Computed values

orthorhombic ordered ScIn₀.₅Al₀.₅ (Cmmm, #65); r²SCAN; formation energy from the elements: -0.49 eV per atom
orthorhombic NiRhPt₁₄ (Amm2, #38); r²SCAN; formation energy from the elements: 0.01 eV per atom
Ca3LaRh2 (C2/m); r²SCAN; formation energy from the elements: -0.39 eV per atom
rhombohedral ordered SrMg₁.₅Zn₀.₅ (R3̄m, #166); r²SCAN; formation energy from the elements: -0.10 eV per atom
orthorhombic CsNa₂Bi (Pmmn, #59); r²SCAN+rVV10; formation energy from the elements: -0.51 eV per atom
cubic PdTi₂S₄ (Fd3̄m, #227); r²SCAN; formation energy from the elements: -1.29 eV per atom
CaPdAgAu (I-4m2); r²SCAN; formation energy from the elements: -0.49 eV per atom
tetragonal KBaAmO₄ (I4mm, #107); r²SCAN; formation energy from the elements: -2.63 eV per atom
monoclinic Cs₃Au₃Tl (C2/m, #12); r²SCAN; formation energy from the elements: -0.30 eV per atom
monoclinic Na₂CuF₄ (P2₁/c, #14); r²SCAN+U; formation energy from the elements: -2.54 eV per atom
monoclinic RbNa₂In₃I₆ (C2/m, #12); r²SCAN+rVV10; formation energy from the elements: -0.98 eV per atom
cubic Cu₃PS₄ (P4̄3m, #215); r²SCAN; formation energy from the elements: -0.33 eV per atom